DFT results

According to r2SCAN+SOC, the (10-10) surface of AgIn in P6/mmm (18.1 Å film) has a DOS within ~0.2 eV of E<sub>F</sub> of 0.383 states/eV per atom.

According to HISS, BaRhPt2Ga4 in R-3m has a DOS within ~0.2 eV of E<sub>F</sub> of 0.394 states/eV per atom.

According to WC, the (11-20) surface of TaMo6 in R-3 (17.6 Å film) has a DOS within ~0.2 eV of E<sub>F</sub> of 0.739 states/eV per atom.

At the HSEsol level, FeZn<sub>2</sub>(001) in I4<sub>1</sub>/amd (21.8 Å film) shows a DOS within ~0.2 eV of E<sub>F</sub> of 0.210 states/eV per atom, a spin polarization around the Fermi energy of 1.86 % and a highest spin moment of any atom of 3.023 Bohr magnetons.

According to vdW-DF3-opt2, the (101) surface of Ti3Nb2Ru5 in P4/mmm (9.0 Å film) has a DOS within ~0.2 eV of E<sub>F</sub> of 0.746 states/eV per atom.

According to PBEsol, CaTi2N3 in Immm has a DOS within ~0.2 eV of E<sub>F</sub> of 0.367 states/eV per atom, a modulus of rigidity (Hill average) of 103.2 GPa, a Young's modulus (Voigt–Reuss–Hill average) of 259.9 GPa, a ν<sub>H</sub> of 0.260, a speed of sound (longitudinal, polycrystalline) of 8.668 km s⁻¹ and a polycrystalline transverse sound velocity of 4.938 km s⁻¹.

At the r2SCAN level, the (110) surface of MnFe2Co in Pmm2 (10.2 Å film) shows a DOS within ~0.2 eV of E<sub>F</sub> of 0.523 states/eV per atom and a highest spin moment of any atom of 3.934 Bohr magnetons.

At the r2SCAN level, the (110) surface of Al2AsSb in Amm2 (7.7 Å film) shows a DOS within ~0.2 eV of E<sub>F</sub> of 0.126 states/eV per atom.

At the PBEsol level, Fe<sub>2</sub>Rh<sub>6</sub>B(111) in Fm-3m (13.4 Å film) shows a DOS within ~0.2 eV of E<sub>F</sub> of 0.801 states/eV per atom, a spin polarization around the Fermi energy of 4.30 % and a highest spin moment of any atom of 3.301 Bohr magnetons.

According to HSE06, MnRhSb(110) in F-43m (10.6 Å film) has a DOS within ~0.2 eV of E<sub>F</sub> of 0.431 states/eV per atom, a spin polarization around the Fermi energy of 3.56 % and a highest spin moment of any atom of 4.435 Bohr magnetons.

At the r2SCAN+SOC level, Y<sub>2</sub>SbTe(110) in P4/mmm (9.2 Å film) (remark: doubtful) shows a DOS within ~0.2 eV of E<sub>F</sub> of 0.367 states/eV per atom.

At the r2SCAN level, V<sub>2</sub>Rh<sub>3</sub>(010) in Immm (3.6 Å film) shows a DOS within ~0.2 eV of E<sub>F</sub> of 0.871 states/eV per atom.